First-principles data

At the r2SCAN level, In substituting for Sn (next to 3 Ge and 1 Si) in SnGe4Si (space group Pm) (1 in 4) shows a D(E) averaged from about 0.4 eV below to about 0.4 eV above E_F of 0.115 states/eV per atom. According to r2SCAN, the neutral germanium vacancy in europium gold germanide EuAu2Ge2 (space group I4/mmm) (periodic cell with 25 atoms) has a D(E) averaged from about 0.4 eV below to about 0.4 eV above E_F of 1.399 states/eV per atom, a degree of spin polarisation around E_F of 74.37 %, a net μ_spin per cell of 34.55 μ_B and a max. atomic spin moment m_s of 6.461 μ_B. According to r2SCAN-L, Mo3S3I (space group R-3) has a D(E) averaged from about 0.4 eV below to about 0.4 eV above E_F of 0.601 states/eV per atom. At the MGGAC level, the neutral platinum vacancy (site 3 of 4) in Pt4S2Se5Te (space group P3m1) (periodic cell with 36 atoms) shows a D(E) averaged from about 0.4 eV below to about 0.4 eV above E_F of 0.300 states/eV per atom.